When a neutral O vacancy in Pb2MgTeO6 [R3] (O-rich) is calculated with r2SCAN, the defect formation energy is 2.69 eV.

When Va_N⁰ in Hf8N5 [P-4m2] (N-rich chemical potentials) is calculated with r2SCAN, the defect formation energy is 3.20 eV.

When Va_Hg⁰ in BaHgS2 [Pa-3] (Hg-rich chemical potentials) is calculated with r2SCAN+rVV10, the defect formation energy is 3.11 eV.

We ran r2SCAN on Va_Co⁰ in ordered MnCoNiGe0.25Si0.75 [P4mm] (Co-rich chemical potentials) and found that its defect formation energy is 0.83 eV.

When a neutral N vacancy in ScHf4N5 [R-3m] (N-rich) is calculated with r2SCAN, the defect formation energy is 3.27 eV.

When Va_S⁰ in Lu2S9Zr3 [R-3m] (S-rich chemical potentials) is calculated with r2SCAN+rVV10, the defect formation energy is 4.19 eV.

When Va_O⁰ in Ac2CoHfO6 [P2_1/c] (O-rich chemical potentials) is calculated with r2SCAN+U, the defect formation energy is 6.64 eV.

When Va_O⁰ in IrLa6O12 [R-3] (O-rich chemical potentials) is calculated with r2SCAN, the defect formation energy is 2.73 eV.

We ran r2SCAN on a neutral In vacancy in Zr5Pt2In4 [Pnma] (In-rich) and found that its defect formation energy is 2.21 eV.

We ran r2SCAN on Va_N⁰ in AsN3Th3 [P4_2/mnm] (N-rich chemical potentials) and found that its defect formation energy is 3.99 eV.

We ran r2SCAN+U on Va_O⁰ in LiMg2NiO4 [C2/m] (O-rich chemical potentials) and found that its defect formation energy is 2.87 eV.

We ran r2SCAN on a neutral Al vacancy in AlAmN2 [Fdd2] (Al-rich) and found that its defect formation energy is 5.38 eV.

We ran r2SCAN on Va_O⁰ in Ag2GaO3 [P6_3/mcm] (O-rich chemical potentials) and found that its defect formation energy is 1.87 eV.

We ran r2SCAN on a neutral Ge vacancy in GeSi [R-3m] (Ge-rich) and found that its defect formation energy is 3.08 eV.

When Va_Ca⁰ in AgAs4Ca2Cd3 [Pm] (Ca-rich chemical potentials) is calculated with r2SCAN, the defect formation energy is 4.48 eV.

We ran r2SCAN+rVV10 on Va_O⁰ in Be4O7SnSr [F-43m] (O-rich chemical potentials) and found that its defect formation energy is 5.88 eV.

We ran r2SCAN+U on a neutral O vacancy in AlVO4 [P-1] (O-rich) and found that its defect formation energy is 3.86 eV.

We ran r2SCAN on Va_O⁰ in ordered Ta0.75Nb0.25O5As [P2_1] (O-rich chemical potentials) and found that its defect formation energy is 2.10 eV.

When Va_O⁰ in cubic O3Y2 (O-rich chemical potentials) is calculated with r2SCAN, the defect formation energy is 7.02 eV.

When Va_O⁰ in Al2Ca3Ge3O12 garnet (O-rich chemical potentials) is calculated with r2SCAN, the defect formation energy is 4.49 eV.

When Va_Pb⁰ in CaPbS2 [P4/mmm] (Pb-rich chemical potentials) is calculated with r2SCAN+rVV10, the defect formation energy is 1.60 eV.

We ran PBEsol on a neutral Ga vacancy in Zr7AgGa2 [P4/mmm] (Ga-rich) and found that its defect formation energy is 3.62 eV.

When Va_Ag⁰ in CuAu-ordered AgInSe2 (Ag-rich chemical potentials) is calculated with r2SCAN+rVV10, the defect formation energy is 0.47 eV.

When Va_Se⁰ in As2Ca4Se [R-3m] (Se-rich chemical potentials) is calculated with r2SCAN, the defect formation energy is 5.00 eV.

We ran r2SCAN on a neutral O vacancy in KPtO3 [Pn-3] (O-rich) and found that its defect formation energy is 2.03 eV.

We ran r2SCANh on a neutral O vacancy in Mg2Ni2Ta2O9 [P-3c1] (O-rich) and found that its defect formation energy is 6.23 eV.

We ran r2SCAN on Va_Mg⁰ in As4In12Mg5P20Si5Tl2 [I-4] (Mg-rich chemical potentials) and found that its defect formation energy is 3.95 eV.

We ran r2SCAN on Va_Nb⁰ in Nb8O14Sr [Pbam] (Nb-rich chemical potentials) and found that its defect formation energy is 3.70 eV.

We ran r2SCAN on Va_Ti⁰ in Ni4Pd5ScTi2 [P4/mmm] (Ti-rich chemical potentials) and found that its defect formation energy is 4.03 eV.

When Va_O⁰ in BiNa2NbO6 [P2_1/c] (O-rich chemical potentials) is calculated with r2SCAN, the defect formation energy is 1.28 eV.

When Va_Te⁰ in BiSb3Te6 [R3m] (Te-rich chemical potentials) is calculated with r2SCAN+rVV10, the defect formation energy is 1.60 eV.

We ran r2SCAN+rVV10 on Va_N⁰ in B2N4Sr3 [Pm-3m] (N-rich chemical potentials) and found that its defect formation energy is 3.52 eV.